Simulation summary

At the DFT-HSE06 level, O vacancy in amorphous In–Al–Zn–O with a cation ratio In:Al:Zn of 3:1:2 (mean of 5 O sites, each with 3 In + 1 Zn nearest neighbours) (remark: a learned potential made the glass; probably too shallow; leaves out levels buried in the valence band; some of its traps are shallow in r2SCAN, and may ionise in a larger cell) shows an occupied Kohn–Sham defect level relative to the CBM, q = 0 of -1.40 eV.